With RPBE at r²SCAN's lattice, we obtain for a phosphorus-on-silicon substitution next to hydrogen at an interstitial site in β-N<sub>4</sub>Si<sub>3</sub> (charge state 0, Cs symmetry) a bond length r(H–N) in the defect centre of 1.009 angstrom and a d(H···N) from the defect H to the closest acceptor it faces of 2.222 angstrom.